Computed values

According to GGA-PBEsol, EuCdPb (No. 186) has a formation energy of -0.49 eV/atom.
According to r²SCAN, Po$_4$S$_5$O$_3$ (No. 215) has a formation energy of 0.05 eV/atom.